Computed values

## splitting of chemisorbed COOH into adsorbed CO2 and a hydrogen adatom on Al-terminated Ni2Al3(10-11)
rev-vdW-DF2 results
O–H distance in the transition state, breaking bond: 1.24 Å
magnitude of the imaginary vibrational wavenumber at the saddle point, slab kept rigid: 1353 cm⁻¹
net atomic Bader charges summed over the adsorbate in the transition state: -1.79 e
zero-point energy correction to the forward activation energy: -0.20 eV

## a-GaZnO (Ga:Zn = 1:5), O atom (neighbours Zn at 1.89 Å (which has 4 O), Ga at 1.90 Å (5 O), Zn at 1.94 Å (4 O); 3.5 Å from the defect) at an O vacancy (charge 0; the missing O was bonded to 1 Ga and 3 Zn; nearest metals Zn at 1.6 Å, Ga at 1.6 Å, Zn at 2.4 Å, Zn at 2.4 Å and Ga at 3.2 Å)
LAK on r2SCAN geometries results
remark: such values missed their lab check; a learned potential made the glass
C_Q(¹⁷O): 3.40 MHz
quadrupolar asymmetry: 0.38

## amorphous In-Ga-Zn oxide (In:Ga:Zn = 2:1:2), O atom (bonded to 2 In and 1 Ga; 3.61 Å from the defect) at an O vacancy with one H 2.2 Å away (charge -1; as H on metal; the missing O was bonded to 2 In and 1 Zn; the metals nearest to the vacant site are Zn at 1.7 Å, In at 2.0 Å, In at 2.4 Å, Zn at 2.9 Å and Ga at 3.5 Å)
LAK on r2SCAN geometries results
remark: such values missed their lab check; a learned potential made the glass; metals trap two of the electrons, and in HSE06 such forms are almost never as stable as charge +1
C_Q(¹⁷O): 4.30 MHz

## 4H-silicon carbide, Si-on-C antisite paired with Mg on the Si site, on the quasi-cubic site of C and the quasi-cubic site of Si, net spin 1 μB at charge +1 and 0 μB at charge 0, in a metastable form at charge +1
DD-r2SCAN results
remark: one charge is never the lowest (negative U); such values missed their lab check
vertical emission energy for radiative electron capture at charge state +1: 2.67 eV
vertical excitation energy from the defect level to the CBM, initial charge state 0: 3.15 eV
vertical transition energy for radiative hole capture, initial charge state 0: 0.36 eV
vertical photoionization energy for hole emission from charge state +1: 0.83 eV

## tetragonal ordered In0.5Al0.5P (No. 115), Ti on the Al site
G0W0@r2SCAN + r2SCAN relaxation energies results
remark: less sure for a partly filled d or f shell; not converged with the cell's size; not checked against measurements
(+1/0) defect level above the top of the valence band: 1.17 eV

## polar Pca2₁ phase of Hf0.5Zr0.5O2 with 9.38 cat.% Sc and 9.38 cat.% P, stress-free, one quasi-random Hf13Zr13Sc3P3O64 cell
r2SCAN+rVV10 results
CN_eff(Sc): 6.0
average length of bonds to Sc: 2.134 Å
CN_eff(Hf): 6.1
average length of bonds to Hf: 2.104 Å
CN_eff(Zr): 6.4
average length of bonds to Zr: 2.131 Å

## α-cristobalite SiO2(101) bearing 4.9 Si-H bonds per nm², O atom (bonded to O and Si of the surface) of adsorbed atomic O, coverage 0.61 per nm²
HSE06 ΔSCF on r2SCAN+rVV10 geometries results
remark: its lab check passed, but had no case like this; at best metastable, as a reacted form is lower; a bond of the surface opens; less sure, as electrons probably drifted into a level that the hole pulls down
O 1s binding energy (referenced to the vacuum level of the adsorbate-free surface, calibrated to one measured line): 538.84 eV
O 1s binding energy shift relative to the substrate peak: 1.21 eV

## β-silicon nitride (No. 176), C on the Si site paired with Al on the Si site, net spin 2 μB at charge +1 and 1 μB at charge 0
HISS results
remark: the same atoms are lower as another defect; a lower electronic state was found; such values missed their lab check
emission linewidth at 0 K for electron capture by the +1 charge state: 0.63 eV

## gaseous Ni(NH2)2Cl2
r2SCAN-D4//ωB97X-V results
remark: spin-contaminated; a species has a lower, rearranged form
E(triplet) − E(singlet): 17.5 kJ/mol
energy of the quintet relative to the singlet: 67.2 kJ/mol

## non-crystalline MgSiO3, reaction Mg-O + NH3 → Mg-NH2 + H-O of one molecule with one Mg-O bond, at one 1.96 Å bond picked as typical, with the attacked Mg bonded to 4 O, and the leaving O to 1 Si and 3 Mg at angles of 90°, 95° and 156° to the bond
PBE0-D3(BJ) on r2SCAN+rVV10 geometries results
remark: not checked against measurements; a learned potential made the glass; other bonds change too; the search is unsure in glasses with a metal
reactant complex energy with respect to the isolated molecule and the empty glass: 0.64 eV

## gas-phase dissociation IrCp(vtms)(CO) → Ir(vtms)(CO) + Cp, vtms: vinyltrimethylsilane
r2SCAN-D4//ωB97X-D3(BJ) results
remark: not checked against measurements
BDE at 0 K: 3.92 eV

## hexagonal lanthanum oxide (No. 164), Ge on the La site paired with Ge on the La site, charge +1, spin 1/2, about C1 symmetry, nucleus: O with 1 Ge at 1.87 Å and 5 La at 2.76 to 3.03 Å, 1.87 Å from the atom with the most spin
r2SCAN on HSE06 geometries results
remark: this charge is never the stable one
e²qQ/h for ¹⁷O: -4.54 MHz
atomic spin population (Voronoi partitioning): 0.136 electrons

## silicon, substitutional S impurity paired with a substitutional S impurity, charge +1, spin 1/2, about D3d symmetry, nucleus: Si with 4 Si at 2.35 to 2.36 Å, 4.47 Å from the atom with the most spin, mean of 6 alike
PBEsol on HSE06 geometries results
remark: probably depends on the cell's size; sensitive to the k-mesh
atomic spin population (Voronoi partitioning): 0.002 electrons

## lone Cr adatom on stepped Pd(111) at the B step (triangular microfacet)
RPBE results
remark: the same calculation in r2SCAN+rVV10 missed its lab check on barriers; the adatom is metastable, as it's lower once it enters or rearranges the surface; the slab's magnetism may be an artefact
upper-terrace diffusion barrier (hopping): 0.060 eV
barrier to adatom hopping along the ascending step edge, on the lower terrace side: 0.349 eV
step-descent barrier by hopping, from the upper step edge: 0.587 eV
Schwoebel barrier for hopping over the step edge (descent saddle less terrace saddle): 0.548 eV
activation energy for step descent via the exchange mechanism, starting at the upper edge: 0.139 eV
Ehrlich-Schwoebel (ES) barrier, exchange mechanism, as descent saddle minus terrace saddle: 0.100 eV

## monoclinic AuAl (No. 11), C at a vacancy of Au near Au on Al's site, replacing one 2e Al atom whose nearest neighbor is Au at 2.59 Å, cell with β = 92°
RPBE + defect scattering theory results
remark: not checked against measurements; less reliable, as a host atom has left its site; may depend on the cell's size
orientationally averaged specific residual resistivity (dilute limit): 41.2 μΩ cm per at.%

## HfO2 (Pca21), Y on Hf's site next to Zr on Hf's site, charge +1, spin 1, about C1 symmetry, nucleus: Hf with 7 O at 2.02 to 2.18 Å, 2.18 Å from the atom with the most spin
hybrid DFT (HSE06) results
remark: the electron may be partly the host's own
atomic spin population (Voronoi partitioning): -0.025 electrons
s-orbital spin population in the atom's PAW sphere: -0.001 electrons
l = 1 component of the spin population in the atom's PAW sphere: -0.001 electrons
integrated d spin density inside the atomic PAW sphere: -0.023 electrons

## decomposition of AlI3* to AlI2* + I* over Al/Co-terminated CoAl(110) in the presence of coadsorbed CO (6.6 nm⁻²), 0.91 nm² cell
r2SCAN+rVV10//rev-vdW-DF2 results
remark: the same calculation in rev-vdW-DF2 missed its lab check on clean surfaces' barriers; the saddle has no imaginary mode on a rigid slab; the layer rearranges into a higher form than its reference, and a lower one may exist; the slab's lower magnetic state isn't used
barrier height from the adsorbed reactant to the transition state: 0.49 eV
energy of the activated complex relative to the reactant in the gas phase: -1.20 eV

## wurtzite ZnO (P63mc), In on Zn's site next to a vacancy of O, net spin 0 μB at charge +3 and 1 μB at charge +2, in a metastable form at charge +2
DFT (r2SCAN) results
remark: one charge is never the lowest (negative U); the pair isn't bound at some charges; one vibration describes it poorly; one charge would lose its carrier to a band; such barriers missed their lab check, and real ones can be far lower
classical hole-capture energy barrier from the crossing of the configuration-coordinate curves, initial charge +2: 0.45 eV

## cubic cadmium sulfide (No. 216), in tension along [100], other stresses relaxed
DFT (r2SCAN) results
deformation energy ΔE at 1% strain in tension: 0.2 meV per atom
deformation energy ΔE at 2.5% strain in tension: 1.4 meV per atom
deformation energy ΔE at 5% strain in tension: 5.8 meV per atom
deformation energy ΔE at 7.5% strain in tension: 13.6 meV per atom
deformation energy ΔE at 10% strain in tension: 25.2 meV per atom
deformation energy ΔE at 12.5% strain in tension: 40.9 meV per atom

## added argon atom in amorphous MoN, in one cell, at the highest saddle of the easiest endless path, with nearby atoms Mo 2.30, N 2.39, N 2.42, Mo 2.50, N 2.51 Å away
DFT (r2SCAN) results
remark: a learned potential made the glass
QTAIM charge on Ar: -0.08 e
approximate partial volume of Ar: 23.3 Å3
largest displacement magnitude among host atoms (on Mo): 1.83 Å

## VN (P-6m2), added Mo atom, having taken the site of one V, which it pushed off
DFT (r2SCAN) results
net Bader charge of molybdenum: 1.46 e
magnetic moment on the Mo atom: 0 μB
trace of the relaxation volume tensor: 22.4 Å3
shortest molybdenum-nitrogen distance: 2.06 Å
shortest molybdenum-vanadium distance: 2.66 Å

## SiH2I coadsorbed with a pre-existing Cp adlayer (1.9 per nm²) on Co/Si-terminated CoSi(100), 1.56 nm² cell
rev-vdW-DF2 results
shortest Si-Co distance (adsorbate Si, surface Co): 2.22 Å
shortest Si-Si bond length at the adsorbate/surface interface: 2.72 Å
shortest H-Co distance (adsorbate H, surface Co): 1.58 Å
shortest I-Co distance (adsorbate I, surface Co): 2.72 Å
longest Si–H bond in the adsorbed species: 1.79 Å
Si–I bond length in the adsorbate: 2.67 Å

## amorphous InGaZnO_x (In/Ga/Zn molar ratio 1/3/2), O atom (neighbours Ga at 1.85 Å (which has 4 O), Ga at 1.90 Å (4 O), Zn at 1.92 Å (4 O); 2.28 Å from the defect) at an O vacancy (charge 0; the missing O was bonded to 1 In, 1 Ga and 2 Zn; nearest metals In at 1.5 Å, Zn at 1.8 Å, Ga at 2.0 Å, Zn at 2.5 Å and Ga at 3.6 Å)
r2SCAN with a full core hole results
remark: such values missed their lab check; a learned potential made the glass
E_onset(with defect) − E_onset(without defect) for the same atom's O K-edge absorption: -0.10 eV
O K-edge XAS spectral centroid relative to that of the same atom in the absence of the defect: -0.17 eV

## aluminum nitride, Ga on the Al site paired with Ca on the Al site, charge +1, spin 1, about C1 symmetry, nucleus: Al with 4 N at 1.86 to 1.91 Å, 5.27 Å from the atom with the most spin
DD-PBE0 on HSE06 geometries results
quadrupole coupling constant CQ(²⁷Al): 6.57 MHz
atomic spin population (Voronoi partitioning): -0.004 electrons

## amorphous InGaZnO_x (In/Ga/Zn molar ratio 5/1/6), O atom (neighbours Zn at 1.92 Å (which has 3 O), Zn at 1.94 Å (4 O), Zn at 2.00 Å (4 O), In at 2.10 Å (5 O); 3.43 Å from the defect) at interstitial H (charge -1; as H on metal; nearest metals Zn at 1.6 Å, Zn at 1.9 Å, In at 2.0 Å, Zn at 2.2 Å and In at 3.4 Å)
DFT (r2SCAN) results
remark: such values missed their lab check; a learned potential made the glass; usually not the lowest form at this charge
C_Q(¹⁷O): -2.45 MHz
quadrupolar asymmetry: 0.73

## amorphous InGaZnO_x (In/Ga/Zn molar ratio 1/4/1), Ga atom (bonded to 6 O at 1.84 to 2.12 Å), defect-free, quenched sample 8
LAK on r2SCAN geometries results
remark: such values missed their lab check; a learned potential made the glass
⁷¹Ga C_Q: -26.5 MHz

## F-43m BP containing 6.7×10²⁰ cm⁻³ of Se_P defects (1.56% of P sites), periodic array of neutral dopants, at the undoped r2SCAN lattice, no spin-orbit coupling
DFT (r2SCAN) results
remark: the same calculation in HSE06 missed its lab check
m*_opt (undoped host, rigid bands, same electron concentration): 0.376 m0
unscreened free-carrier plasma energy from rigid filling of the undoped host's conduction bands to the same electron concentration: 1.57 eV

## 2H-WSe2 (P63/mmc) with 6.25% of the Se atoms replaced by O (2.0×10²¹ cm⁻³), bulk layered crystal, periodic array of neutral dopants, at the undoped r2SCAN+rVV10 lattice, no spin-orbit coupling
HSE06 on r2SCAN+rVV10 geometries results
remark: not checked against measurements
Ev(doped) − Ev(undoped) for the lowest sublevel of the split edge: -0.756 eV
spectral weight w of the lowest-lying state split from the VB edge: 8 %
energy of the second-lowest VBM-derived level in the doped crystal relative to the undoped VBM: 0.165 eV
spectral weight of the second-lowest sublevel of the split valence band edge: 86 %

## the gas-phase dissociative ionization e⁻ + SiF3(NEt2) → SiF3⁺ + NEt2 + 2 e⁻
CCSD(T)//ωB97X-D3(BJ) results
remark: not checked against measurements
thermodynamic threshold energy at 0 K: 13.66 eV

## ferroelectric Pca2_1 ZrO2(001) film sandwiched between Mo(110) electrodes under short-circuit conditions, 8 cation planes thick, bcc Mo strained to fit the film, abrupt single-domain model, polarization counted from cubic fluorite, with 1 O removed for each outermost cation at its top interface, polarized toward the top interface
PBEsol on r2SCAN+rVV10 geometries results
remark: the same calculation in HSE06 missed its lab check
electron Schottky barrier height with polarization pointing away from the interface: 1.08 eV
n-type SBH (polarization into the interface): 0.35 eV
hole Schottky barrier height with polarization pointing away from the interface: 2.77 eV
hole barrier Φh at the interface with positive bound polarization charge: 3.50 eV

## atomic H on TaSi2(10-12), Si termination, precovered by 11.8 Si per nm², 1.53 nm² cell
rev-vdW-DF2 results
shortest H-Si distance (adsorbate H, surface Si): 1.50 Å

## perovskite-type BaTiO3 in which sodium replaces 1 of the barium atoms and tantalum replaces 1 of the titanium atoms in 8 formula units, one quasi-random cell, stress-free, space group Cm, pseudocubic axes a ≤ b ≤ c
r2SCAN+rVV10 results
remark: not checked against measurements; includes local shifts around the defects
site-averaged Ti polar displacement δa: 0.104 Å
average polar displacement of Ti along b: 0.104 Å
average Ti polar off-centering along c: 0.101 Å